Computed values

Compound, Symmetry, Case, Method, Remark, Result
(101) face of alpha-cristobalite SiO2 carrying 4.9 hydroxyls per square nanometre as single silanols, -, "C atom (in C7H9MgO3; bonded to O and 3 C) of the adsorbed product of the step O-Mg(EtCp)* + O3 → O-Mg(EtCpO3)* (earlier: Mg(EtCp)2 binds at O-H and loses EtCp as EtCpH), coverage 0.61 per nm²", r2SCAN ΔSCF on r2SCAN+rVV10 geometries, not checked against measurements; the product may have lower forms, core-level C 1s binding-energy shift (relative to C bonded to 3 C and Mg in gaseous Mg(EtCp)2) 1.44 eV; initial-state part of the C 1s shift (relative to C bonded to 3 C and Mg in gaseous Mg(EtCp)2) 1.69 eV; final-state (screening) part of the C 1s shift (relative to C bonded to 3 C and Mg in gaseous Mg(EtCp)2) -0.25 eV
alpha-alumina, #167, "complex formed by gallium substituting for aluminum and the aluminum vacancy (GaAl–VAl), charge 0, spin 3/2, about C1 symmetry", r2SCAN on HSE06 geometries, a state with opposed spins is lower; the ground state is unsure, spin population summed over all Al atoms -0.04 electrons; spin population summed over all Ga atoms -0.01 electrons; spin population summed over all O atoms 3.04 electrons
the reaction RuF5* → RuF4* + F* on Al-terminated RuAl(100) precovered with 14.9 Al per nm², -, 1.07 nm² cell, r2SCAN+rVV10//rev-vdW-DF2, the same calculation in rev-vdW-DF2 missed its lab check on clean surfaces' barriers; the surface itself rearranges; it may split as it lands; the layer is metastable; further bonds break past the saddle, forward activation barrier from the adsorbed reactant 0.01 eV
amorphous In-Ga-O with In:Ga = 1:5, -, "13 non-hydroxyl O atoms (those within 4 Å of the defect) at interstitial H (charge +1; as a hydroxyl; nearest metals Ga at 2.4 Å, Ga at 2.5 Å, Ga at 2.9 Å, In at 3.0 Å and Ga at 3.1 Å)", r2SCAN meta-GGA, "not checked against measurements; a learned potential made the glass; includes a lasting rearrangement of the glass; without the cell's charged background, about 0.2 eV higher per unit of positive charge", initial-state ⟨E_B(defect) − E_B(no defect)⟩ for the O 1s level of the same atoms 0.05 eV
single zinc adatom on 4H-SiC(0001) bearing one H on each top Si atom, -, -, HSE06+D3(BJ)//r2SCAN+rVV10, the same calculation in r2SCAN+rVV10 missed its lab check on metal adatoms, "E_ad, free-atom reference (negative for exothermic adsorption) -0.236 eV"
Ta diffusion along the Rh(111)/O-terminated α-quartz SiO2(0001) coincidence interface, -, "matched at 13:4 surface cells, rotated by 13.9°, SiO2 strained by -1.5% and -1.5%", r2SCAN meta-GGA, "this method missed its lab check; an idealized interface; metastable, as the host can rebuild around the defect", "Arrhenius activation energy for diffusion along [-101], including any point-defect formation term 3.34 eV; Arrhenius activation energy for diffusion along [1-21], including any point-defect formation term 3.34 eV; change in diffusion activation energy from bulk to boundary (direction of lowest activation energy) -0.37 eV; lowest grain-boundary diffusion activation energy relative to bulk, including the segregation energy -2.75 eV"
"amorphous multicomponent oxide with In, Ga and Zn cations in a mole ratio of 4:1:1", -, "In atom (bonded to 6 O; 3.59 Å from the defect) at interstitial H (charge -1; as H on metal; nearest metals In at 1.8 Å, In at 2.1 Å, Zn at 3.0 Å, In at 3.1 Å and In at 3.4 Å)", r2SCAN meta-GGA, "not checked against measurements; a learned potential made the glass; usually not the lowest form at this charge; without the cell's charged background, about 0.2 eV higher per unit of positive charge; with the core hole its sign may differ", "In 1s binding energy shift in the initial-state approximation, relative to the In mean in the pristine film -0.25 eV; initial-state ΔBE(In 1s) vs. the same atom without the defect -0.01 eV"
selenium segregated at the Cu(111)∥Ru(0001) coincidence interface, -, "most stable site, one solute atom per 0.72 nm², matched at 13:12 surface cells, rotated by 16.1°, Ru strained by -2.7% and -2.7%", r2SCAN meta-GGA, "an idealized interface, with no sites tried inside the Ru", solute-to-nearest-Ru distance for the Se solute 2.45 Å; solute-to-nearest-Cu distance for the Se solute 2.46 Å; Bader charge of the selenium solute -0.46 e; site volume of the Se solute from Voronoi tessellation 13.1 Å3